Calculated properties

Task: estimate the r2SCAN meta-GGA result for the bcc-Mo asymmetric 52.2° Σ75 (3 4̄ 0)/(2 1̄1 10) grain boundary with Cl impurities (lowest arrangement found, 1.34 solute atoms per nm²) (remark: the solute changed the boundary's structure; a lower structure may exist).
Answer: minimum Cl-Mo distance 2.35 angstrom, mean Bader charge QB per Cl impurity atom -0.77 e and average volume of the Voronoi polyhedra around the Cl solute atoms 17.4 Å^3

Task: estimate the HSE06-D3//r²SCAN+rVV10 result for F₂ adsorbate on a clean amorphous InGaZnO₄ substrate (coverage 0.86 per nm², reacted: split into F (on Ga and Zn) and F (on Zn), 1 F-F bond opened) (remark: not checked against measurements; one small patch, and a learned potential made the glass; other products may be lower).
Answer: reactive adsorption energy E_ads vs. gas-phase adsorbate (more negative = stronger binding) -4.22 eV

Q: What does LAK + Boltzmann transport give for fluorite CoSi2(211) with a flat, clean surface (primitive 2D unit cell of the surface) (remark: the same calculation in r2SCAN missed its lab check on pure metals)?
A: The surface diffuseness 1 − p (0 = fully specular) is 0.461, the resistivity size-effect coefficient per surface, Δρ × t, thick-film limit, average over current directions is 8.37 μΩ cm nm, the resistivity increase due to surface scattering times film thickness, per surface, for thick films carrying current along [011̄] is 5.39 μΩ cm nm, the resistivity increase due to surface scattering times film thickness, per surface, for thick films carrying current along [11̄1̄] is 11.32 μΩ cm nm, the diffuse scattering fraction 1 - p before relaxation (0 for specular scattering) is 0.507 and the Δρ·d per surface, thick-film limit, p = 0 is 18.16 μΩ cm nm.

Task: estimate the B3LYP-D4/C-PCM result for HO₂⁻-mediated Si–H bond oxidation of the SiGe model cluster Si(GeH₃)₂(OH)–H in aqueous solution (1 M etchant, +3 explicit H2O, multi-step oxidation) (remark: this method missed its lab check).
Answer: ΔG at 25 °C from the lower to the upper of the two points defining the ωB97M-V barrier 68.5 kJ/mol

Task: estimate the HSE06 hybrid DFT result for interstitial Co in In3AlAs4 [P-43m] (an ordered alloy).
Answer: d_min(Co–As), q = +2 2.52 angstrom and d_min(Co–As), q = +1 2.54 angstrom

Q: What does ωB97M-V/SMD//B3LYP-D4 give for the aqueous cleavage of the Si-N bond of Si(NHSiH3)2(OH)-NHSiH3 (a cluster model of silicon nitride) by NH2O⁻ (3 further explicit waters, etchant at 1 mol/L, associative path) (remark: this method missed its lab check)?
A: The ΔEel(separated reactants → product complex) is -93.2 kJ/mol.

Q: What does rev-vdW-DF2 give for the CH₂C(CH₂)O adsorbate on Pt(111)?
A: The sum of net atomic Bader charges over the adsorbate is -0.21 e, the Δφ on adsorption at 1.29 nm² per adsorbate is -0.48 eV and the upper end of the adsorbate's harmonic vibrational spectrum is 3077 1/cm.

Task: estimate the r²SCAN+rVV10 result for AlMe3 adsorbed on bare C54-TiSi2(001) (molecular adsorbate, areal density 0.64 nm⁻²) (remark: the thin slab distorts; the surface is metastable, as it has a lower form; a bond of the surface opens).
Answer: shortest bond from adsorbate Al to surface Ti 2.93 angstrom, shortest bond from adsorbate Al to surface Si 2.58 angstrom, shortest bond from adsorbate C to surface Ti 2.35 angstrom, shortest bond from adsorbate H to surface Ti 2.10 angstrom, largest-magnitude change in Al-C bond length on adsorption (signed) 0.167 angstrom and largest-magnitude change in C-H bond length on adsorption (signed) 0.020 angstrom

Q: What does rev-vdW-DF2//r²SCAN+rVV10 give for the reaction GeH3CH3(g) → GeH2CH3* + H* (dissociative adsorption) at neighbouring atoms of two dimers in one row (bare Si and bare Si) on clean Si(001)-2×1 (2.36 nm² cell) (remark: r2SCAN+rVV10 missed its lab check on barriers)?
A: The surface reaction barrier from the adsorbed reactant, E_act is 0.40 eV and the ETS relative to separated reactants is -0.19 eV.

Task: estimate the r²SCAN+rVV10 result for pyridine adsorbed on bare TiN(111), ending in Ti (molecular adsorbate, areal density 1.08 nm⁻²) (remark: may include a change of the slab's magnetic state; the slab's magnetism is unchecked; the slab's magnetism is probably much exaggerated).
Answer: deformation energy of the substrate 0.57 eV, E_def(adsorbate) 7.34 eV, interaction energy between the distorted adsorbate and distorted surface -12.78 eV and non-local van der Waals contribution to the adsorption energy -0.64 eV

Q: What does ωB97X-D3(BJ) give for the gas-phase reaction CH3C(O)OH + Si(OCH3)(OSiH3)3 → CH3OH + Si(OSiH3)3(OC(O)(CH3)) (second reactant: a molecular model of a methoxy group; surface modeled: silica)?
A: The entropy of activation at 298 K and 1 bar (singlet pathway, from separated reactants) is -241.1 J/(mol K) and the zero-point energy correction to the activation enthalpy from separated reactants (singlet pathway) is 8.2 kJ/mol.

Q: What does PBE0-D3(BJ)//ωB97X-D3(BJ) give for the electron-impact fragmentation of Zn(NH₂)₂ gas into the positive ion Zn(NH₂)⁺ and the negative ion NH₂⁻ (remark: not checked against measurements)?
A: The thermodynamic threshold (T = 0 K) is 10.97 eV.

Q: What does HSE06 on r²SCAN+rVV10 geometries give for Hf₀.₅Zr₀.₅O₂ in the polar orthorhombic Pca2_1 structure with Gd replacing 6.25% and Sc replacing 6.25% of the cations, charge-balanced by vacancies on 3.12% of the O sites (no applied stress, one quasirandom Hf₁₄Zr₁₄Gd₂Sc₂O₆₂ supercell, single-domain homogeneous reversal, Pbcm-mediated, O crossing from one side of the cation planes to the other) (remark: not checked against measurements; the polar phase is strongly distorted)?
A: The ferroelectric switching barrier is 178.0 meV per formula unit.

Q: What does a collision-limit estimate on ωB97M(2)//PBE0-D3(BJ) give for the gas-phase reaction Co(CO)3(NO) → Co(CO)2(NO) + CO (remark: not checked against measurements; the functionals disagree widely; far from the other functionals)?
A: The log10 of an upper bound on the high-pressure rate constant in s⁻¹ at 200 °C is -10.7, the log10 of an upper bound on the high-pressure rate constant in s⁻¹ at 300 °C is -5.6 and the log10 of an upper bound on the high-pressure rate constant in s⁻¹ at 400 °C is -2.0.

Task: estimate the r²SCAN+rVV10 result for a C atom (bonded to 3 H and N; one of 6 alike) of intact adsorbed SiH(NMe2)3 on clean Rh(111) surface (adsorbed at an areal density of 1.01/nm²) (remark: partly dissociated, with a bond stretched by over 18%; at best metastable, as a reacted form is lower).
Answer: min. C-H bond distance 1.09 angstrom, longest C–H bond length 1.10 angstrom, internuclear distance of the carbon-nitrogen bond 1.47 angstrom and z − z(top heavy atom of the adsorbate-free surface) 2.8 angstrom

Task: estimate the r2SCAN meta-GGA result for an O atom (bonded to 4 In; 2.88 Å from the defect) at an O vacancy (charge 0; the missing O was bonded to 2 In and 1 Zn; nearest metals In at 1.7 Å, In at 1.9 Å, Zn at 2.1 Å, In at 3.4 Å and In at 3.5 Å) in a-InGaZnO (In:Ga:Zn = 10:1:1) (remark: not checked against measurements; a learned potential made the glass; it may ionize in a larger cell; with the core hole its sign may differ).
Answer: initial-state O 1s core-level binding energy shift relative to the O average in the defect-free film 0.16 eV and O 1s BE shift (initial state only, same atom, defective minus pristine) 0.06 eV

Q: What does DFT (PBEsol) give for the band of the Si-O stretch of O bonded to Hf and Si (the lower in wavenumber of 2 such; one mode per cell) at the reacting site after the step O-H* + O-Hf(NEtMe)3* → (O)2Hf(NEtMe)2* + HNEtMe (earlier: Hf(NEtMe)4 binds at O-H and loses NEtMe as HNEtMe) on amorphous SiO₂ surface carrying 4.1 × 10¹⁴ OH/cm² (cell area 1.5 nm²) (remark: not checked against measurements; one small patch, and a learned potential made the glass; the product may have lower forms; rough, from few k-points)?
A: The IR intensity per cell summed over both in-plane directions is 700 km/mol.

Q: What does a collision-limit estimate on CCSD(T)//PBE0-D3(BJ) give for the gas-phase reaction ZnH(NMe2) → ZnH + NMe2 (remark: not checked against measurements)?
A: The log10 of an upper bound on the high-pressure rate constant in s⁻¹ at 200 °C is -16.3, the log10 of an upper bound on the high-pressure rate constant in s⁻¹ at 300 °C is -10.3 and the log10 of an upper bound on the high-pressure rate constant in s⁻¹ at 400 °C is -6.1.

Task: estimate the PBEsol on r²SCAN+rVV10 geometries result for a short-circuited Al(111)/wurtzite Al₀.₆₇Sc₀.₃₃N(0001)/Al(111) capacitor (8 cation planes thick, ordered alloy with zigzag chains of the rarer cation, fcc Al strained to fit the film, abrupt single-domain model, with 1/3 N added for each outermost cation at its top interface, polarized toward the top interface) (remark: not checked against measurements; an electrode reconstructed; an electrode reconstructed in the reference capacitor; includes any change in the interface's reconstruction).
Answer: ΔE vs. the stoichiometric interface (ref. N₂, 0 K, uncorrected) -2.29 eV per N added

Task: estimate the ωB97M-V/C-PCM//B3LYP-D4 result for aqueous-phase scission of the titanium–oxygen bond in Ti(OH)₃-OTi(OH)₃ (a molecular model for TiO₂) by H₂O₂ (whose oxygen–oxygen bond stays intact) (explicit solvation by 3 further H2O, 1 mol dm⁻³ etchant, mechanism in which the metal first coordinates the new ligand) (remark: this method missed its lab check; the change with temperature is unreliable; the metal has fewer neighbors than in many solids, so may react far more easily than its film; the metal may hold too few waters; ωB97M-V's barriers on metals are below measured ones; forms with a further bridge, which can be much lower, were left out).
Answer: log10(k_Eyring/s⁻¹) per bond at 80 °C with 1 mol/L etchant 2.9

Task: estimate the PBEsol on r²SCAN+rVV10 geometries result for an unsupported (001) thin film of brookite-phase TiO₂ with 5 cation layers (indices based on a 9.2 × 5.4 × 5.1 Å unit cell, bare surfaces) (remark: not checked against measurements).
Answer: surface energy per unit area (mean of both faces) 1.03 J m⁻² and absolute vacuum-level difference between the two surfaces 0.00 eV

Task: estimate the r2SCAN meta-GGA result for RuAl [Pm-3m] (in tension along [221], other stresses relaxed) (remark: run without spin, though a magnetic state lies lower at the highest stress).
Answer: true stress in tension at 1% strain 3.10 GPa, true stress in tension at 2.5% strain 7.34 GPa, true stress in tension at 5% strain 13.4 GPa, true stress in tension at 7.5% strain 18.2 GPa, true stress in tension at 10% strain 21.9 GPa and true stress in tension at 12.5% strain 24.5 GPa

Q: What does r²SCAN+rVV10 give for the reaction Al-N + HBr → Al-Br + H-N of one molecule with one Al-N bond in amorphous phase of AlN (for one 1.87 Å Al–N linkage taken as typical, its target Al having 4 bonds to N and its leaving N bridging 3 Al at 110° and 114° to the linkage, computed before adding the molecule) (remark: a learned potential made the glass)?
A: The q_Bader(attacked Al) is 2.41 e and the Bader charge of the leaving nitrogen is -2.34 e.

Q: What does r²SCAN+rVV10 give for the reaction Sc-O + H2O → Sc-OH + H-O of one molecule with one Sc-O bond in amorphous Sc2O3 (at one 2.11 Å bond picked for a low transition state and for a low product, with the attacked Sc bonded to 6 O, and the leaving O to 4 Sc at angles of 101°, 104° and 113° to the bond, at the transition state) (remark: a learned potential made the glass; the attacked bond doesn't fully break)?
A: The q_Bader(attacked Sc) is 2.08 e, the Bader charge of the leaving oxygen is -1.38 e, the Bader charge q of the O from the incoming molecule is -1.34 e and the q_Bader(transferred H) is 0.60 e.